First-principles data

According to rVV10, orthorhombic Br2 O2 Sm1 Y1 (space group Imma) (+0.5% biaxial strain in the (001) plane) has a longest distance from Sm to its first shell of neighbours of 2.326 Å. According to DFT (PBEsol), tetragonal Hf1 Nb2 O10 W1 (space group P4mm) has a volume of 14 Å³ per atom.